First-principles data

Crystal & Symmetry & Case & Theory & Remark & Result \\
\hline
Pd$_5$Se & C2/m & (010) surface plane, 10.8 Å thin film & DFT (LDA) & doubtful: it includes the strain energy of another functional's geometry & E$_{surf}$ 1.5 J m-2 \\
Cd$_6$S$_5$Te & C2 & (100) surface plane, 18.9 Å thin film & DFT (r2SCAN) & - & mean nearest-neighbor separation 2.542 Å; film thickness t from the outermost nuclear positions 17.27 Å; shortest nearest-neighbor distance 2.463 Å \\
Sr$_2$Ir & - & slab model of the (110) surface, roughly 8 Å in thickness, outermost Ir sites occupied by Rh & hybrid DFT (HSE06) & - & density of electronic states g(E) within roughly 0.2 eV on either side of the Fermi level 0.656 states/eV per atom \\
Ir$_2$AuSi$_2$ & I4/mmm & (101) surface plane, 10.4 Å thin film & r²SCAN+SOC & doubtful: it includes the strain energy of another functional's geometry & E$_{surf}$ 2.1 J m-2 \\
TiAlN & I$\bar{4}$m2 & - & rMS-RPBEl & doubtful: it includes the strain energy of another functional's geometry & formation enthalpy -0.7 eV atom⁻¹ \\
MgPtIn & - & slab model of the (100) surface, around 14 Å in thickness & BEEF-vdW & - & density of electronic states g(E) within roughly 0.2 eV on either side of the Fermi level 0.276 states/eV per atom \\
ordered LuTa$_{0.5}$Nb$_{0.5}$O$_4$ & P2 & neutral V$_{\mathrm{Lu}}$ defect (site 2 of 2), vs. pure elements, 24 atoms/cell & hybrid DFT (HSE06) & - & ΔE$_f$ 15.2 eV \\
K$_4$AuCuP$_2$ & C2/m & - & MACE-MPA-0 (machine-learned potential) & - & Debye characteristic temperature from elastic data 184.2 K \\